crystal & symmetry & system & method & remark & result \\
\hline
Al2TeSe4 & I4/m & - & PBEsol+D3(BJ) & - & static dielectric constant 18 \\
La5AuS8 & I-4 & - & PET-OMat-S+D3(BJ) (machine-learned potential) & - & lowest optical phonon at the zone centre (negative if imaginary) -43.22 cm⁻¹ \\
AuS2 & Pa-3 & - & HSEsol & - & calculated band gap 0.0 eV \\
LiBaSH & P4/nmm & - & DFT (r2SCAN) & - & volume 21 Å³/atom \\
Sr2AgAuBi2 & Cm & - & DFT (r2SCAN) & - & volume 30 Å³/atom \\
lithium aluminum selenide & R-3m & - & PET-OMat-S (machine-learned potential) & - & volume 19 Å³/atom \\
NaMgAuF6 & P312 & - & SevenNet-l3i5 (machine-learned potential) & - & volume 14 Å³/atom \\
ordered In0.8Ga0.2P0.4Sb0.6 & R3m & (0001) plane strained biaxially by +1% & SevenNet-l3i5+D3(BJ) (machine-learned potential) & - & lowest optical phonon at the zone centre (negative if imaginary) 20.86 cm⁻¹ \\
Eu3InO & Pm-3m & - & DFT (PBEsol) & - & lowest optical phonon at the zone centre (negative if imaginary) 66.66 cm⁻¹ \\
Ru4Al3Ge & Im-3m & - & DFT-LDA & - & volume 13 Å³/atom \\
In2Al4As3PSb2 & C2 & - & optB88-vdW & doubtful: it includes the strain energy of another functional's geometry & formation energy -0.3 eV/atom \\
LuRu3B & Pm-3m & - & hybrid DFT (HSE06) & - & lowest optical phonon at the zone centre (negative if imaginary) 113.4 cm⁻¹ \\